DFT results

[r2SCAN-D4//ωB97X-D3(BJ)] gaseous Rh(NH2), name: amidorhodium (remark: not checked against measurements; not a one-electron transition, so may not be a spectrum's first strong band): anion VDE = 0.96 eV
[scalar-relativistic r2SCAN] two-atom system of uncharged B and O in free space, lowest state found, positive when the dipole vector (− to +) points toward O: electric dipole moment at an internuclear distance of 0.25 Å = -1.53 D, electric dipole moment at an internuclear distance of 0.3 Å = -2.12 D, electric dipole moment at an internuclear distance of 0.35 Å = -2.59 D, electric dipole moment at an internuclear distance of 0.4 Å = -3.03 D, electric dipole moment at an internuclear distance of 0.45 Å = -0.20 D, electric dipole moment at an internuclear distance of 0.5 Å = 2.92 D
[transition-state theory on rev-vdW-DF2//r2SCAN+rVV10] amorphous SiO2 surface with an OH density of 4.1 nm⁻², reaction O-H* + IiPr → O* and (IiPr·H)* (IiPr = 1,3-diisopropylimidazol-2-ylidene), cell footprint 1.45 nm², gas pressure set to 10 Pa (remark: this method missed its lab check on sticking probabilities; no saddle was found; one patch of a glass that a learned potential made; the product can fall back, so it assumes a further step that takes 1 s; the reference surface relaxed to a lower form; the slab has a lower form): log10 of the site-normalised net rate (s⁻¹) at 150 °C, parallel reactions not considered = 4.3, log10 of the site-normalised net rate (s⁻¹) at 250 °C, parallel reactions not considered = 4.3, log10 of the site-normalised net rate (s⁻¹) at 350 °C, parallel reactions not considered = 3.3, log10 of the site-normalised net rate (s⁻¹) at 450 °C, parallel reactions not considered = 0.8
[LAK] TiN(111)/orthorhombic Hf0.5Zr0.5O2/TiN(111) heterostructure with one N atom replaced by O, depth in electrode 1.2 Å (from interface 1), coordination 6 Ti, sheet density 6.3×10¹³ cm⁻² (remark: one site in one model): Bader charge of the O atom = -1.49 e
[r2SCAN on HSE06 geometries] diamond cubic elemental silicon, Ge_Si–Zn_Si, charge 0, spin 1, about Cs symmetry, nucleus: Si with 1 Zn at 2.33 Å and 3 Si at 2.34 Å, 3.98 Å from the atom with the most spin (remark: the ground state is unsure; rough, as it's sensitive to the k-mesh; the isotropic part lacks core polarization): ²⁹Si a_iso = 6.09 MHz, anisotropic ²⁹Si hyperfine constant b (A∥ = a + 2b) = 0.72 MHz
[PBE0-D3(BJ)//ωB97X-D3(BJ)] gaseous WF3⁻, triplet, anion of: tungsten trifluoride: Eel(quintet) − Eel(triplet) = 0.30 eV
[r2SCAN meta-GGA] amorphous InGaZnO4, O atom (bonded to 1 In, 1 Ga and 2 Zn; to 2 In, 1 Ga and 1 Zn without the defect; 3.69 Å from the defect) at an O vacancy (charge +2; the missing O was bonded to 3 In; nearest metals In at 2.1 Å, In at 2.2 Å, In at 2.2 Å, Zn at 3.0 Å and In at 3.2 Å) (remark: not checked against measurements; a learned potential made the glass; without the cell's charged background, about 0.2 eV higher per unit of positive charge; with the core hole its sign may differ): initial-state chemical shift of the O 1s binding energy from its mean in the defect-free film = 0.36 eV, initial-state chemical shift of the O 1s XPS binding energy from the same atom's defect-free value = 0.32 eV
[optB88-vdW//rev-vdW-DF2] reaction CoH(tmeda)Cl* → Co(tmeda)Cl* + H* on Al/Co-terminated CoAl(110), tmeda: tetramethylethylenediamine (remark: this method puts whole depositions too far uphill; the program warned about an electronic state): energy of reaction with all species adsorbed separately = 0.00 eV
[HSE06 on r2SCAN+rVV10 geometries] Hf/C co-substituted zinc-blende AlN with cation-site Hf and anion-site C fractions of 4.17% and 4.17% respectively, fully relaxed, single Al46Hf2C2N46 SQS (remark: not checked against measurements): valence-band-edge shift from the wurtzite phase, referenced to the anions = 0.05 eV, shift of the conduction band minimum from its wurtzite-phase value, referenced to the anions = -1.09 eV
[ωB97M-V//ωB97X-D3(BJ)] gaseous Y(SMe)3, name: tris(methanethiolato)yttrium: S 3p character of the vertically ionized orbital = 86 %, H 1s character of the vertically ionized orbital = 6 %, Y 4d character of the vertically ionized orbital = 5 %, r.m.s. radius of the orbital that loses an electron on vertical ionisation = 1.9 Å
[HSE06 hybrid DFT] H atom in an interstitial position near the boundary between nitrided SiO2 and 4H-SiC polar faces, 1.9 Å inside amorphous SiO2 from interface 1 between nitrided SiO2 and the (0001) Si face of 4H-SiC, coordinated by 1 N (q = +1) or 1 Si (q = -1) (remark: one site in one model; this method missed its lab check; includes rebonding): mass-weighted displacement ΔQ between charge states +1 and -1 = 4.3 amu^½ Å
[r2SCAN meta-GGA] wurtzite gallium mononitride [#186], point defect P_Ga, charge +2, C3v symmetry, local vibrational mode: the 2nd highest of 5, mainly a stretch of N-P, degenerate: kinetic energy distribution (KED) fraction for the more strongly contributing of 2 N atoms located 1.70 Å from the defect P = 0.58, mode kinetic energy fraction on the defect P = 0.22, fraction of the mode's kinetic energy on an N atom 1.70 Å from the defect's P (smaller fraction of 2 such atoms) = 0.02, tilt of the defect P atom's oscillation direction away from the c-axis = 78 degrees
[r2SCAN+rVV10] tetragonal (P42/nmc) HfO2 with Co on 3.12% of the cation sites and compensating vacancies on 1.56% of the O sites, stress-free, one quasi-random Hf31CoO63 cell (remark: this method missed its lab check): total energy difference with respect to the polar Pca2_1 polymorph = 60.1 meV per formula unit
[DFT-LDA] tetragonal HfO2 (P42/nmc), +2% biaxial strain relative to the polar phase's (011) plane, lowest-energy orientation for this phase (remark: the same calculation in r2SCAN+rVV10 missed its lab check; the tetragonal cell is distorted, and is tetragonal only on average): relative energy (polar Pca2_1 film = 0) = 72.5 meV per formula unit
[PBEsol on r2SCAN+rVV10 geometries] perovskite CaTiO3 with 1 Ti replaced by Nb and 1 O by N in a supercell of 8 formula units, lowest-energy config. found, stress = 0, SG P1, pseudocubic a ≤ b ≤ c (remark: not checked against measurements): avg. Ca Born effective charge (BEC, aa component) = 2.42 e, average Z*bb(Ca) = 2.46 e, average c-axis Born charge of calcium = 2.45 e, avg. Ti Born effective charge (BEC, aa component) = 6.84 e, average Z*bb(Ti) = 6.77 e, average c-axis Born charge of titanium = 6.80 e
[non-spin-polarized r2SCAN+rVV10//rev-vdW-DF2 in VASP] reaction Ti(N(CH3)2)* → Ti(CH3NCH2)* + H* on TiSi(210) (remark: the same calculation in rev-vdW-DF2 missed its lab check; these minima needn't be the lowest): Ea,fwd (from the adjacent pre-TS minimum) = 0.756 eV, reverse barrier from the local minimum just after the transition state = 0.785 eV
[r2SCAN+rVV10//PBE0-D3(BJ)] gas-phase reaction CH3CH2CH2CH2CH3 → CH3CH2CH2CHCH2 + H2 (remark: not checked against measurements): enthalpy of reaction at 298 K = 133.4 kJ mol⁻¹
[optB88-vdW//rev-vdW-DF2] the reaction RuO4* → RuO3* + O* on Ru(10-15) (remark: this method puts whole depositions too far uphill): energy of reaction with all species adsorbed separately = -0.92 eV
[PBE0-D3(BJ)] gaseous [LaI3]2: electric dipole moment = 3.72 D, E_HOMO = -7.33 eV, theoretical HOMO–LUMO gap = 4.23 eV, ZPVE = 9.1 kJ mol⁻¹, entropy at 298 K and standard pressure = 617 J/(mol K), harmonic vibrational frequency of the most intense IR band = 173 cm^-1
[ωB97X-D3(BJ)] gas-phase reaction MoCl5 + HOSiH2OSiH2OH → Mo(OSiH2OSiH2OH)Cl4 + HCl, second reactant: a molecular model of a pair of neighbouring silanols; surface modeled: silica (remark: the new group bends back onto the metal, which a surface may not allow): ΔrS(298 K, 1 bar) = -66.2 J/(mol K), ΔZPVE from reactants to products = -6.3 kJ mol⁻¹
[HSE06 ΔSCF on r2SCAN geometries] zinc-blende Si0.5Ge0.5 [#216], O_i–O_i, an ordered alloy, charge 0, atom: O with 1 Si at 1.62 Å and 1 Ge at 1.84 Å, part of the defect (remark: such values missed their lab check; one k-point can split like atoms by about 0.3 eV): ΔEB(O 1s) relative to O_i (q = 0) = -0.04 eV
[PBE0-D3(BJ)//ωB97X-D3(BJ)] gas-phase dissociative electron attachment e⁻ + Ge(OMe)4 → Ge(OMe)3 + OCH3⁻ (remark: not checked against measurements): 0 K thermochemical limit for the reaction = 2.24 eV
[ωB97M-V without VV10//ωB97X-D3(BJ)] gaseous Ni(OH), name: hydroxonickel: μ = 3.79 D
[r2SCAN meta-GGA] tetragonal rutile tin(IV) oxide, point defect O_i, charge-state-specific ground-state geometry (remark: not checked against measurements): defect relaxation volume for q = 0 = 5.9 Å^3, strain derivative of the formation energy in charge state 0 under tensile biaxial strain in the (001) plane = -47 meV/%, strain coefficient of the formation energy for uniaxial stress along [100], tension positive, charge state q = 0 = -9 meV/%